| Compound | System | Method | Remark | Shortest edge of the pseudocubic cell [Å] | Middle edge of the pseudocubic cell [Å] | Longest edge of the pseudocubic cell [Å] |
|---|---|---|---|---|---|---|
| Gd/F co-doped Hf0.5Zr0.5O2 (antipolar o-phase, Pbca, 12.5% Gd on cation sites, 6.25% F on anion sites) | cell and ions relaxed to zero stress, single Hf14Zr14Gd4O60F4 SQS cell | r2SCAN+rVV10 | not checked against measurements | 5.072 | 5.130 | 5.277 |
| monoclinic (P21/c) Hf0.75Zr0.25O2 with Gd on 12.5% of the cation sites and compensating vacancies on 3.12% of the O sites | stress-free, one quasi-random Hf21Zr7Gd4O62 cell | HSE06 | not checked against measurements | 5.185 | 5.215 | 5.340 |
| Ga/P co-doped tetragonal Hf0.5Zr0.5O2 (P42/nmc) with 6.25% Ga and 6.25% P on the cation sites | cell and ions relaxed to zero stress, single Hf14Zr14Ga2P2O64 SQS cell | HSE06 | not checked against measurements; the tetragonal cell is distorted, and is tetragonal only on average | 5.048 | 5.078 | 5.208 |
| orthorhombic antipolar ZrO2 (space group No. 61, Pbca) containing lanthanum on 3.12% and vanadium on 3.12% of its cation sites | cell and ions relaxed to zero stress, single Zr30LaVO64 SQS cell | LDA | not checked against measurements | 4.995 | 5.039 | 5.213 |
| monoclinic (P21/c) HfO2 with Se on 1.56% of the anion sites | variable-cell relaxation to zero stress, Hf32O63Se supercell | LDA | not checked against measurements | 5.060 | 5.180 | 5.190 |
| orthorhombic antipolar HfO2 (space group No. 61, Pbca) containing strontium on 3.12% of its cation sites and charge-balancing oxygen vacancies on 1.56% of its O sites | film constrained in plane to the (001) net of the polar phase, biaxially strained by +2%, own lowest-energy orientation, alloy modeled by one Hf31SrO63 SQS | r2SCAN+rVV10 | not checked against measurements | 4.932 | 5.123 | 5.348 |
| Mg/Mo co-doped orthorhombic Pbcn HfO2 with 3.12% Mg and 3.12% Mo on the cation sites | cell and ions relaxed to zero stress, single Hf30MgMoO64 SQS cell | PBEsol | not checked against measurements | 4.893 | 5.192 | 5.713 |
| polar orthorhombic (Pca21) ZrO2 with Lu on 6.25% of the cation sites and compensating vacancies on 1.56% of the O sites | clamped to the polar phase's (111) plane at 0% biaxial strain, in its own lowest orientation, one quasi-random Zr30Lu2O63 cell | r2SCAN | not checked against measurements | 5.082 | 5.126 | 5.285 |
| antipolar orthorhombic (Pbca) ZrO2 with Al on 12.5% of the cation sites and compensating vacancies on 3.12% of the O sites, the dopants filling adjacent cation planes in turn normal to the polar phase's b axis | variable-cell relaxation to zero stress, Zr28Al4O62 supercell | r2SCAN+rVV10 | not checked against measurements | 4.972 | 5.050 | 5.222 |
| non-polar orthorhombic (Pbcn) HfO2 with Sr on 3.12% of the cation sites and Ta on 6.25% of the cation sites | stress-free, one quasi-random Hf29Ta2SrO64 cell | r2SCAN+rVV10 | not checked against measurements | 4.915 | 5.205 | 5.711 |
| P21/c ZrO2 with 6.25% of the cations replaced by Ho, charge-balanced by O vacancies at 1.56% site concentration | cell and ions relaxed to zero stress, single Zr30Ho2O63 SQS cell | HSE06 | not checked against measurements | 5.181 | 5.206 | 5.343 |
| Hf0.5Zr0.5O2 (polar orthorhombic Pca2₁) doped with Gd on 6.25% of the cation sublattice and charge-balanced by vacancies on 1.56% of O sites | film constrained in plane to the (001) net of the polar phase, biaxially strained by +2%, own lowest-energy orientation, alloy modeled by one Hf15Zr15Gd2O63 SQS | r2SCAN | not checked against measurements | 5.017 | 5.172 | 5.390 |
| antipolar orthorhombic (Pbca) HfO2 with La on 6.25% of the cation sites, compensating vacancies on 1.56% of the O sites and uncompensated vacancies on 3.12% of the O sites | stress-free, one quasi-random Hf30La2O61 cell | r2SCAN+rVV10 | not checked against measurements | 5.005 | 5.077 | 5.245 |
| orthorhombic antipolar HfO2 (space group No. 61, Pbca) containing scandium on 3.12% and phosphorus on 3.12% of its cation sites | cell and ions relaxed to zero stress, single Hf30ScPO64 SQS cell | r2SCAN+rVV10 | not checked against measurements | 4.988 | 5.063 | 5.229 |
| antipolar orthorhombic (Pbca) Hf0.5Zr0.5O2 with Sc on 12.5% of the cation sites and compensating vacancies on 3.12% of the O sites | clamped to the polar phase's (001) plane at 0% biaxial strain, in its own lowest orientation, one quasi-random Hf14Zr14Sc4O62 cell | PBEsol | not checked against measurements | 5.038 | 5.072 | 5.209 |
| polar orthorhombic (Pca21) Hf0.5Zr0.5O2 with Y on 12.5% of the cation sites and compensating vacancies on 3.12% of the O sites | clamped to the polar phase's (111) plane at +2% biaxial strain, in its own lowest orientation, one quasi-random Hf14Zr14Y4O62 cell | r2SCAN | not checked against measurements; the best-oriented polar phase is strongly distorted | 5.137 | 5.164 | 5.296 |
| Ba/Nb co-doped orthorhombic Pbcn HfO2 with 6.25% Ba and 12.5% Nb on the cation sites | cell and ions relaxed to zero stress, single Hf26Nb4Ba2O64 SQS cell | r2SCAN | not checked against measurements | 4.936 | 5.247 | 5.715 |
| polar orthorhombic (Pca21) Hf0.5Zr0.5O2 | clamped to the polar phase's (101) plane at -1% biaxial strain, in its own lowest orientation, one quasi-random Hf16Zr16O64 cell | r2SCAN+rVV10 | not checked against measurements | 4.989 | 5.058 | 5.248 |
| polar orthorhombic (Pca21) Hf0.5Zr0.5O2 with uncompensated vacancies on 3.12% of the O sites | clamped to the polar phase's (111) plane at +2% biaxial strain, in its own lowest orientation, one quasi-random Hf16Zr16O62 cell | LDA | not checked against measurements | 5.025 | 5.043 | 5.241 |
| HfO2 (polar orthorhombic Pca2₁) doped with Y on 6.25% of the cation sublattice and charge-balanced by vacancies on 1.56% of O sites | film constrained in plane to the (111) net of the polar phase, biaxially strained by -3%, own lowest-energy orientation, alloy modeled by one Hf30Y2O63 SQS | LDA | not checked against measurements | 4.965 | 4.998 | 5.125 |
| Pbca Hf0.5Zr0.5O2 with 6.25% Si cation-site substitution and 1.56% uncompensated O-site vacancies | cell and ions relaxed to zero stress, single Hf15Zr15Si2O63 SQS cell | LDA | not checked against measurements | 4.951 | 5.000 | 5.151 |
| orthorhombic antipolar HfO2 (space group No. 61, Pbca) containing magnesium on 3.12% and niobium on 6.25% of its cation sites | cell and ions relaxed to zero stress, single Hf29Nb2MgO64 SQS cell | r2SCAN | not checked against measurements | 4.993 | 5.054 | 5.219 |
| orthorhombic antipolar Hf0.5Zr0.5O2 (space group No. 61, Pbca) containing erbium on 6.25% of its cation sites and charge-balancing oxygen vacancies on 1.56% of its O sites | film constrained in plane to the (001) net of the polar phase, biaxially strained by -2%, own lowest-energy orientation, alloy modeled by one Hf15Zr15Er2O63 SQS | r2SCAN+rVV10 | not checked against measurements | 4.953 | 5.155 | 5.261 |
| ZrO2:Ge,Ce (3.12 and 3.12 cat%, respectively) in the monoclinic P21/c phase | cell and ions relaxed to zero stress, single Zr30GeCeO64 SQS cell | r2SCAN | not checked against measurements | 5.163 | 5.194 | 5.372 |